Simulation summary

Calculations on Rb2CoO3 (Cmce) with hybrid DFT (HSE06) yield a ΔHf of -1.31 eV per atom.

Calculations on Sb4Te2S (R-3m) with G₀W₀@HSE06 with spin-orbit coupling yield an E_inv (G0W0, negative for inverted bands) of -1.02 eV, an energy margin of the topological classification (G0W0) of 1.00 eV and a lasting inversion energy from one-shot GW of 0.00 eV.

With r2SCAN+D4, we obtain for the (10-10) surface of Hg2Ti (P6/mmm) a vacuum work function of 3.53 eV.

With r2SCAN+U, we obtain for PtNiGeO5 (P1) a ΔHf of -1.25 eV per atom.

Calculations on Zn2Y2O5 (Pca21) with DFT (r2SCAN) yield a net spin moment of 0.00 μB/atom.

With r2SCAN+rVV10, we obtain for AlFe2Sb (P-3m1) a density of 6.39 g cm⁻³, a formation energy with respect to competing phases of 91 meV/atom, a cohesive energy per atom of 4.17 eV per atom and a N(EF) of 0.55 per eV per atom.

With DFT (r2SCAN), we obtain for Ni3BaSe4 (P-1) (no spin) a ΔHf of -0.76 eV per atom.

With DFT (r2SCAN), we obtain for AlGaPdO5 (Pnnm) a ΔHf of -1.78 eV per atom.